Computed values

Calculations on Cr1 Cs2 H6 Li1 (P-3m1) with WC yield a magnetization M of 0.30 μB/atom.